First-principles data

crystal; system; theory; remark; solute–vacancy binding energy for an adjacent Ti vacancy (positive = attraction) [eV]; jump barrier into an adjacent titanium vacancy [eV]
In substituted at the Ti position in non-crystalline Ru₅₀Ti₅₀; average over sites; PBEsol on r2SCAN geometries; "not checked against measurements; a learned potential made the glass; only 1 site gave a value; sites were chosen for an easy hop of the host's atom"; 0.04; 1.15